Crystal  Space group  Theory  Energy of formation [eV per atom]  measured
Zn3NCl2I  Pm  MACE-MPA-0+D3(BJ) (machine-learned potential)  -0.7  -
ordered Cd0.25Hg0.375Zn0.375Se  P3m1  optPBE-vdW  -0.4  -
monoclinic silver carbonate  -  DFT-r2SCAN  -0.9  formation enthalpy -505.8 kJ/mol (298 K)
ordered Mg0.5Cd0.5Pd  Fm-3m  DFT (LDA)  -0.6  -
Na2InYI6  R3  DFT-HSE06  -1.4  -
TiNb5N6  P-62m  r2SCAN+D3(BJ)  -1.5  -
ZnHfO3  Amm2  DFT-HSE06  -2.4  -
CoMn7  Fm-3m  PET-OMat-S (machine-learned potential)  0.0  -
In3VSe4  I-43m  DFT-PBEsol  -0.4  -
Ga2AlN2Sb  Cm  PET-OMAD-S (machine-learned potential)  -0.4  -
Hf4ZrRh  P4/mmm  DFT-PBEsol  -0.3  -
Cs2CdO2  I4/mmm  DFT-PBEsol  -1.1  -